DFT results

MACE-MPA-0+D3(BJ) (machine-learned potential) predicts that HfZrO4 [Pc] has an enthalpy of mixing ΔH_mix from the Pca21 end members ZrO2 and HfO2 of 2.354 meV per atom.